Calculated properties

Q: What does r2SCAN+D4 give for GeHCl3 [Pnma, orthorhombic] (species: HCl)?
A: The mean energy to give off all its HCl is 0.50 eV per molecule and the mass that it can give off as HCl is 20.3 %.